* OH2I3Cl (space group P2_1), species: NH3: r2SCAN+D4 energy given off on taking up NH3 2.31 eV per molecule, mass that the first step takes up as NH3 1.4 %